DFT results

(03-1)-oriented Cu<sub>13</sub>Ga<sub>2</sub> surface (space group #2) by r²SCAN => surface energy γ 1.4 J/m2